DFT results

In2Ga3AsSb4 (space group R3m), (11-20) surface, 4.4 Å film
functional: GGA-PBEsol
E_vac − E_CBM: 3.83 eV